Crystal & Space group & Method & Net moment [μB per atom] \\
\hline
orthorhombic NiPdCo & Imm2 & DFT (r2SCAN) & 1.01 \\